Simulation summary

ordered In$_{0.2}$Al$_{0.8}$P (#160) (-1% [0001] uniaxial strain) was studied in GGA-PBEsol, where its theoretical band gap equals 1.03 eV.
Within MS2, GeSn$_2$ZnO$_4$ (#44) (external pressure of 3 GPa) is found to have a theoretical band gap of 0.92 eV.
Within r²SCAN+rVV10, Ta2Si3C3Sn2 (R3m) (on the lattice of Ge2Si3C3Sn2) is found to have a theoretical band gap of 0.00 eV.
Na2H4NiSe2O10 (P-1) (-1% biaxial strain in the (100) plane) was studied in r²SCAN0, where its theoretical band gap equals 6.08 eV.
Within HSEsol, VNbO4 (Cmmm) is found to have a theoretical band gap of 0.00 eV.
HfTa$_3$ (#65) (+1.5% [001] uniaxial strain) was studied in GGA-PBE, where its theoretical band gap equals 0.00 eV.
GeHf$_3$O$_8$ (#115) was studied in HSE06@PBE, where its theoretical band gap equals 6.13 eV.
Within r²SCAN, HfSnSi$_2$O$_8$ (#119) (-1.2% (001) biaxial strain) is found to have a theoretical band gap of 3.37 eV.
GaGeSbTe4 (I-4m2) was studied in HSEsol, where its theoretical band gap equals 0.00 eV.
BaSrTi$_2$O$_6$ (#225) was studied in HSE, where its theoretical band gap equals 3.18 eV. Measurements on Ba0.5Sr0.5TiO3 (alloy, Pm-3m) find an optical gap of 3.2 eV (film, spin-coated at 8000 rpm on Si, annealed at 850 C, Tauc plot from reflectance).
Within GW (G0W0 from PBEsol), trigonal Se (#154) (-2.4% (10-10) biaxial strain) is found to have a theoretical band gap of 0.96 eV. Experiment gives unstrained Se (hexagonal, P3121) a band gap of 1.74 eV (300 K, direct).
LuAgPF (#160) was studied in PBEsol+D3(BJ), where its theoretical band gap equals 0.37 eV.
Within GW (G0W0 from PBE), In$_2$GaAlSbAs$_3$ (#25) is found to have a theoretical band gap of 0.74 eV.
KTaO3 (Pm-3m) was studied in GW (G0W0 from PBE), where its theoretical band gap equals 3.41 eV. Measurements on it find a band gap of 3.5 eV (n-type).
W3MoO12 (I4mm) (at 4 GPa) was studied in r²SCAN, where its theoretical band gap equals 0.70 eV.
Ga$_2$Al$_4$NAs$_5$ (#156) was studied in GGA-PBE, where its theoretical band gap equals 0.00 eV.